Simulation summary

crystal & space group & system & observed & functional & remark & result \\
\hline
Hf2MoPd & P4/mmm & - & - & SCAN & - & density of states within about 0.2 eV of the Fermi level 0.594 states/eV per atom; mean Fermi velocity 4.332 10⁵ m/s \\
AgCd₂GaO₄ & I4̄2m & - & - & r2SCAN & - & density of states within about 0.2 eV of the Fermi level 0.169 states/eV per atom \\
TaPt₅ & Cmmm & at a pressure of 4 GPa & - & PBEsol & - & density of states within about 0.2 eV of the Fermi level 0.727 states/eV per atom \\
Fe₄HfSi₃ & P4/mmm & (001)-plane biaxial strain: -1% & - & WC+SOC & doubtful: the average over energy may be far from the value at the Fermi level itself, and can even change the other way & density of states within about 0.2 eV of the Fermi level 0.334 states/eV per atom \\
Nb2Mo3 & R-3m & at 4 GPa & - & r2SCAN & - & density of states within about 0.2 eV of the Fermi level 0.534 states/eV per atom \\
Y₃GaSe₂ & Immm & (001)-plane biaxial strain: +1% & - & MS-B86bl & - & density of states within about 0.2 eV of the Fermi level 0.223 states/eV per atom \\
Cr₂Ni & Fd3̄m & - & - & AM05 & - & density of states within about 0.2 eV of the Fermi level 0.982 states/eV per atom \\
ordered Ba₀.₅Ca₀.₅N₂ & C2 & (001)-plane biaxial strain: -2% & - & r2SCAN & - & density of states within about 0.2 eV of the Fermi level 0.457 states/eV per atom; energy relative to the unstrained cell 3.810 meV/atom; mean in-plane stress, positive in tension -1.931 GPa \\
MnGaSi & I4/mmm & - & - & HSE12s & - & density of states within about 0.2 eV of the Fermi level 0.176 states/eV per atom \\
LiB & P63/mmc & - & - & r2SCAN & - & density of states within about 0.2 eV of the Fermi level 0.147 states/eV per atom \\
Ba4ZnAl & P4/mmm & - & - & HSE06 & doubtful & density of states within about 0.2 eV of the Fermi level 0.560 states/eV per atom \\
ordered Zn₀.₇₅Cd₀.₂₅O & Pmmm & - & - & vdW-DF2 & - & density of states within about 0.2 eV of the Fermi level 0.082 states/eV per atom \\
TaAl & P2₁3 & - & - & LDA & - & density of states within about 0.2 eV of the Fermi level 0.797 states/eV per atom \\
Hf₂Ge & I4/mcm & -3% biaxial strain in (001), no Poisson relaxation & - & r²SCAN+SOC & - & density of states within about 0.2 eV of the Fermi level 0.378 states/eV per atom; energy relative to the unstrained cell 40.28 meV/atom; mean in-plane stress, positive in tension -11.93 GPa \\
YAu2Cd & Fm-3m & - & - & v2-sregTM & - & density of states within about 0.2 eV of the Fermi level 0.522 states/eV per atom; mean Fermi velocity 7.247 10⁵ m/s \\
ordered Sn₁.₅Si₁.₅Pb & Amm2 & - & - & HISS & - & density of states within about 0.2 eV of the Fermi level 0.034 states/eV per atom \\
niobium disulphide & R3̄m & - & - & TASK & - & density of states within about 0.2 eV of the Fermi level 0.585 states/eV per atom; mean Fermi velocity 4.656 10⁵ m/s \\
Rh₃Pt & Cmmm & - & - & r2SCAN & - & density of states within about 0.2 eV of the Fermi level 1.468 states/eV per atom; mean Fermi velocity 4.209 10⁵ m/s; Drude plasma energy (mean over directions) 8.984 eV; resistivity times mean free path, ρλ (mean over directions) 3.548 10⁻¹⁶ Ω m²; energy relative to the I4/mmm structure 14.36 meV/atom \\
ZrIrLiAl & F4̄3m & - & - & PBEsol & - & density of states within about 0.2 eV of the Fermi level 0.932 states/eV per atom; mean Fermi velocity 2.515 10⁵ m/s; shear modulus (Hill average) 66.87 GPa; Young's modulus (Hill average) 174.1 GPa; elastic constant C11 210.8 GPa; elastic constant C12 114.3 GPa \\
GeSi3 & R-3 & +1% uniaxial strain along [0001] & - & SG4 & - & density of states within about 0.2 eV of the Fermi level 0.146 states/eV per atom; energy relative to the unstrained cell 0.792 meV/atom; uniaxial stress, positive in tension 1.465 GPa \\
Au₂Sn & Cmc2₁ & - & - & r²SCAN+SOC & - & density of states within about 0.2 eV of the Fermi level 0.349 states/eV per atom \\
Pd₃CuGa₂ & P4/mmm & - & - & PBEsol+SOC & - & density of states within about 0.2 eV of the Fermi level 0.371 states/eV per atom \\
Pb₃Ge₅ & R3m & - & - & vdW-DF-C09 & - & density of states within about 0.2 eV of the Fermi level 0.371 states/eV per atom \\
A15 Fe & Pm-3n & -1.2% biaxial strain in the (001) plane & unstrained Fe (fcc, Fm-3m): ordered moment = 0.7 μB (for Fe, metastable fcc phase) & mTASK & - & density of states within about 0.2 eV of the Fermi level 0.699 states/eV per atom; spin polarisation near the Fermi level -67.28 %; largest spin moment on one atom 2.890 μB \\